First-principles data

## Mn4Ir3RhSi4 (space group No. 6), uniaxial strain ∥ [010]: -0.8%
PBE results
total magnetic moment per atom: 1.16 μB/atom

## RuFe2Ni (space group No. 123)
PBEsol results
total magnetic moment per atom: 1.66 μB/atom

## VHfZrNbO8 (space group No. 82)
PBEsol results
total magnetic moment per atom: 0.17 μB/atom

## YCr3Co4O12 (space group No. 204)
PBE+U results
total magnetic moment per atom: 0.45 μB/atom